DFT-PBEsol run on cubic Li2TlAl in Fm-3m, no. 225 finished: frequency of the lowest Γ-point optical mode (negative values denote imaginary frequencies) = 131.9 cm⁻¹
MACE-MPA-0+D3(BJ) (machine-learned potential) run on tetragonal Sr2BiTaO6 in I4/m, no. 87 finished: frequency of the lowest Γ-point optical mode (negative values denote imaginary frequencies) = -114.3 cm⁻¹
DFT-PBE run on Ni3SSe2 in Cmcm finished: frequency of the lowest Γ-point optical mode (negative values denote imaginary frequencies) = -93.19 cm⁻¹
MACE-MPA-0 (machine-learned potential) run on tetragonal TiCu2Al in P4/mmm, no. 123 (remark: doubtful: it relaxed to a cell whose proportions differ from the given one's by over 8%) finished: frequency of the lowest Γ-point optical mode (negative values denote imaginary frequencies) = 122.8 cm⁻¹
PET-OMAD-S (machine-learned potential) run on tetragonal ordered Sc0.5In0.5N in P4/mmm, no. 123 finished: frequency of the lowest Γ-point optical mode (negative values denote imaginary frequencies) = 155.1 cm⁻¹
PET-OMat-S (machine-learned potential) run on hexagonal MnSe in P63/mmc, no. 194, under 8 GPa (remark: not the ground state) finished: frequency of the lowest Γ-point optical mode (negative values denote imaginary frequencies) = 162.6 cm⁻¹
DFT-PBEsol run on hexagonal MoRu in P-6m2, no. 187, biaxially strained by -1.2% in the (0001) plane finished: frequency of the lowest Γ-point optical mode (negative values denote imaginary frequencies) = 142.9 cm⁻¹
PET-OMat-S (machine-learned potential) run on trigonal HfMoTiN3 in P3m1, no. 156 finished: frequency of the lowest Γ-point optical mode (negative values denote imaginary frequencies) = 103.2 cm⁻¹